Formula; Symmetry; Method; Result
hafnium niobium carbide (Hf4NbC4); I4/m; r²SCAN; "ε2 at 3 eV excluding the intraband (Drude) term 10; ε2 at 5 eV excluding the intraband (Drude) term 8.6"
Ni4ZnSi; C2/m; r²SCAN; "ε2 at 3 eV excluding the intraband (Drude) term 7.9; ε2 at 5 eV excluding the intraband (Drude) term 7.0"
Ca2ScPd3; P4/mmm; r²SCAN; "ε2 at 0.5 eV excluding the intraband (Drude) term 44; ε2 at 0.75 eV excluding the intraband (Drude) term 51; ε2 at 1 eV excluding the intraband (Drude) term 36; ε2 at 1.25 eV excluding the intraband (Drude) term 26; ε2 at 1.5 eV excluding the intraband (Drude) term 14; ε2 at 2 eV excluding the intraband (Drude) term 6.8"
titanium tantalum gallium carbide (Ti3TaGa2C2); P3m1; r²SCAN; "ε2 at 3 eV excluding the intraband (Drude) term 15; ε2 at 5 eV excluding the intraband (Drude) term 14"
intermetallic ZrPd6Zn5; Cmmm; r²SCAN; "ε2 at 0.5 eV excluding the intraband (Drude) term 56; ε2 at 0.75 eV excluding the intraband (Drude) term 31; ε2 at 1 eV excluding the intraband (Drude) term 24; ε2 at 1.25 eV excluding the intraband (Drude) term 25; ε2 at 1.5 eV excluding the intraband (Drude) term 25; ε2 at 2 eV excluding the intraband (Drude) term 24"
intermetallic Y4TiIr5; P4/mmm; r²SCAN; "ε2 at 3 eV excluding the intraband (Drude) term 12; ε2 at 5 eV excluding the intraband (Drude) term 11"
intermetallic La2Pd4AuSn3; P-4m2; r²SCAN; "ε2 at 3 eV excluding the intraband (Drude) term 8.7; ε2 at 5 eV excluding the intraband (Drude) term 7.1"
Sc3Ru3As2P; P-62m; r²SCAN; "ε2 at 0.5 eV excluding the intraband (Drude) term 9.2; ε2 at 0.75 eV excluding the intraband (Drude) term 8.8; ε2 at 1 eV excluding the intraband (Drude) term 10; ε2 at 1.25 eV excluding the intraband (Drude) term 12; ε2 at 1.5 eV excluding the intraband (Drude) term 15; ε2 at 2 eV excluding the intraband (Drude) term 20"
intermetallic Ba2AuSn; P2_1/m; r²SCAN; "ε2 at 0.5 eV excluding the intraband (Drude) term 7.7; ε2 at 0.75 eV excluding the intraband (Drude) term 13; ε2 at 1 eV excluding the intraband (Drude) term 17; ε2 at 1.25 eV excluding the intraband (Drude) term 20; ε2 at 1.5 eV excluding the intraband (Drude) term 17; ε2 at 2 eV excluding the intraband (Drude) term 10"
intermetallic Pt2Cu5Au2; C2/m; r²SCAN; "ε2 at 0.5 eV excluding the intraband (Drude) term 79; ε2 at 0.75 eV excluding the intraband (Drude) term 44; ε2 at 1 eV excluding the intraband (Drude) term 28; ε2 at 1.25 eV excluding the intraband (Drude) term 24; ε2 at 1.5 eV excluding the intraband (Drude) term 21; ε2 at 2 eV excluding the intraband (Drude) term 16"
intermetallic Ca2LaAg2Al7; R-3m; r²SCAN; "ε2 at 0.5 eV excluding the intraband (Drude) term 72; ε2 at 0.75 eV excluding the intraband (Drude) term 40; ε2 at 1 eV excluding the intraband (Drude) term 34; ε2 at 1.25 eV excluding the intraband (Drude) term 31; ε2 at 1.5 eV excluding the intraband (Drude) term 31; ε2 at 2 eV excluding the intraband (Drude) term 21"
calcium zinc germanide (Ca3Zn9Ge2); Immm; r²SCAN; "ε2 at 3 eV excluding the intraband (Drude) term 13; ε2 at 5 eV excluding the intraband (Drude) term 5.1"
intermetallic Mg3Rh2Ga9; Immm; r²SCAN; "ε2 at 3 eV excluding the intraband (Drude) term 20; ε2 at 5 eV excluding the intraband (Drude) term 8.1"
intermetallic TaNiCu; P-6m2; r²SCAN; "ε2 at 0.5 eV excluding the intraband (Drude) term 35; ε2 at 0.75 eV excluding the intraband (Drude) term 18; ε2 at 1 eV excluding the intraband (Drude) term 17; ε2 at 1.25 eV excluding the intraband (Drude) term 23; ε2 at 1.5 eV excluding the intraband (Drude) term 24; ε2 at 2 eV excluding the intraband (Drude) term 31"
barium palladium silver antimonide (Ba2PdAgSb2); P-6m2; r²SCAN+rVV10; "ε2 at 3 eV excluding the intraband (Drude) term 5.9; ε2 at 5 eV excluding the intraband (Drude) term 6.5"
intermetallic HfTiIn2; P4/mmm; r²SCAN; "ε2 at 3 eV excluding the intraband (Drude) term 14; ε2 at 5 eV excluding the intraband (Drude) term 14"
G-phase Ni16Si7Ti6; -; r²SCAN; "ε2 at 3 eV excluding the intraband (Drude) term 16; ε2 at 5 eV excluding the intraband (Drude) term 7.5"
silver nickel selenide (AgNiSe2); R-3m; r²SCAN; "ε2 at 0.5 eV excluding the intraband (Drude) term 50; ε2 at 0.75 eV excluding the intraband (Drude) term 28; ε2 at 1 eV excluding the intraband (Drude) term 11; ε2 at 1.25 eV excluding the intraband (Drude) term 17; ε2 at 1.5 eV excluding the intraband (Drude) term 19; ε2 at 2 eV excluding the intraband (Drude) term 14"
Au3In2Ge; Cmc21; r²SCAN; "ε2 at 0.5 eV excluding the intraband (Drude) term 149; ε2 at 0.75 eV excluding the intraband (Drude) term 101; ε2 at 1 eV excluding the intraband (Drude) term 71; ε2 at 1.25 eV excluding the intraband (Drude) term 48; ε2 at 1.5 eV excluding the intraband (Drude) term 32; ε2 at 2 eV excluding the intraband (Drude) term 19"
intermetallic Rh3IrIn4; P4/mmm; r²SCAN; "ε2 at 3 eV excluding the intraband (Drude) term 11; ε2 at 5 eV excluding the intraband (Drude) term 8.0"
intermetallic ZnSn2; Fm-3m; r²SCAN; "ε2 at 3 eV excluding the intraband (Drude) term 6.4; ε2 at 5 eV excluding the intraband (Drude) term 3.4"
intermetallic VRu2Zn; Fm-3m; r²SCAN; "ε2 at 0.5 eV excluding the intraband (Drude) term 32; ε2 at 0.75 eV excluding the intraband (Drude) term 5.8; ε2 at 1 eV excluding the intraband (Drude) term 7.0; ε2 at 1.25 eV excluding the intraband (Drude) term 15; ε2 at 1.5 eV excluding the intraband (Drude) term 32; ε2 at 2 eV excluding the intraband (Drude) term 58"
Ti4AuSnN2; P-6m2; r²SCAN; "ε2 at 3 eV excluding the intraband (Drude) term 11; ε2 at 5 eV excluding the intraband (Drude) term 11"
LaZrSn; P4/nmm; r²SCAN; "ε2 at 0.5 eV excluding the intraband (Drude) term 17; ε2 at 0.75 eV excluding the intraband (Drude) term 18; ε2 at 1 eV excluding the intraband (Drude) term 17; ε2 at 1.25 eV excluding the intraband (Drude) term 19; ε2 at 1.5 eV excluding the intraband (Drude) term 16; ε2 at 2 eV excluding the intraband (Drude) term 19"
nickel silicide (Ni7Si3); C2/m; r²SCAN; "ε2 at 0.5 eV excluding the intraband (Drude) term 48; ε2 at 0.75 eV excluding the intraband (Drude) term 50; ε2 at 1 eV excluding the intraband (Drude) term 42; ε2 at 1.25 eV excluding the intraband (Drude) term 31; ε2 at 1.5 eV excluding the intraband (Drude) term 28; ε2 at 2 eV excluding the intraband (Drude) term 19"
TiVCo; Amm2; r²SCAN; "ε2 at 0.5 eV excluding the intraband (Drude) term 92; ε2 at 0.75 eV excluding the intraband (Drude) term 65; ε2 at 1 eV excluding the intraband (Drude) term 58; ε2 at 1.25 eV excluding the intraband (Drude) term 50; ε2 at 1.5 eV excluding the intraband (Drude) term 42; ε2 at 2 eV excluding the intraband (Drude) term 31"
zirconium gold germanide (Zr4AuGe); P4/mcc; r²SCAN; "ε2 at 3 eV excluding the intraband (Drude) term 11; ε2 at 5 eV excluding the intraband (Drude) term 8.5"
Pd4Pt5Sn4; I4/m; r²SCAN; "ε2 at 3 eV excluding the intraband (Drude) term 13; ε2 at 5 eV excluding the intraband (Drude) term 8.5"
calcium rhodium silicide (CaRhSi3); I4mm; r²SCAN; "ε2 at 0.5 eV excluding the intraband (Drude) term 85; ε2 at 0.75 eV excluding the intraband (Drude) term 60; ε2 at 1 eV excluding the intraband (Drude) term 41; ε2 at 1.25 eV excluding the intraband (Drude) term 40; ε2 at 1.5 eV excluding the intraband (Drude) term 32; ε2 at 2 eV excluding the intraband (Drude) term 14"
intermetallic ScMg3Rh3; Cmmm; r²SCAN; "ε2 at 0.5 eV excluding the intraband (Drude) term 40; ε2 at 0.75 eV excluding the intraband (Drude) term 29; ε2 at 1 eV excluding the intraband (Drude) term 16; ε2 at 1.25 eV excluding the intraband (Drude) term 14; ε2 at 1.5 eV excluding the intraband (Drude) term 20; ε2 at 2 eV excluding the intraband (Drude) term 16"
CaLaRh5As2; P4/mmm; r²SCAN; "ε2 at 3 eV excluding the intraband (Drude) term 9.3; ε2 at 5 eV excluding the intraband (Drude) term 6.5"
intermetallic Mg2Al; C2/m; r²SCAN; "ε2 at 0.5 eV excluding the intraband (Drude) term 162; ε2 at 0.75 eV excluding the intraband (Drude) term 109; ε2 at 1 eV excluding the intraband (Drude) term 64; ε2 at 1.25 eV excluding the intraband (Drude) term 34; ε2 at 1.5 eV excluding the intraband (Drude) term 29; ε2 at 2 eV excluding the intraband (Drude) term 13"